{"compound": "gas-phase reaction WO(NEtMe)4 → WO(NEtMe)3 + NEtMe", "method": "a collision-limit estimate on ωB97M(2)//PBE0-D3(BJ)", "remark": "not checked against measurements", "common logarithm of an upper bound on the high-pressure-limit rate constant in s⁻¹ at 200 °C": -5.6, "common logarithm of an upper bound on the high-pressure-limit rate constant in s⁻¹ at 300 °C": -0.8, "common logarithm of an upper bound on the high-pressure-limit rate constant in s⁻¹ at 400 °C": 2.6}
{"compound": "gas-phase reaction AlH3(CO) → AlH3 + CO", "method": "a collision-limit estimate on ωB97M-V//PBE0-D3(BJ)", "remark": "not checked against measurements", "common logarithm of an upper bound on the high-pressure-limit rate constant in s⁻¹ at 200 °C": 11.8, "common logarithm of an upper bound on the high-pressure-limit rate constant in s⁻¹ at 300 °C": 12.5, "common logarithm of an upper bound on the high-pressure-limit rate constant in s⁻¹ at 400 °C": 13.0}